| compound | theory | remark | standard deviation over sites of the filled Kohn-Sham level of H (charge -1) [eV] |
|---|---|---|---|
| H at an interstitial site in amorphous Sn-Zn oxide (Sn:Zn = 1:2 at. ratio) | HISS | a learned potential made the glass; leaves out levels buried in the valence band; some of its traps are shallow in r2SCAN, and may ionise in a larger cell | 0.35 |
| H at an interstitial site in amorphous In-Nb oxide (In:Nb = 5:1 at. ratio) | DD-PBE0 | a learned potential made the glass; leaves out levels buried in the valence band | 0.12 |
| interstitial H in amorphous Sn-Zn oxide (Sn:Zn = 2:1) | DFT-r2SCAN | a learned potential made the glass; probably too shallow; leaves out levels buried in the valence band | 0.12 |
| interstitial H in amorphous In-Sn-Zn oxide (In:Sn:Zn = 4:1:1) | DD-PBE0 | a learned potential made the glass; leaves out levels buried in the valence band | 0.15 |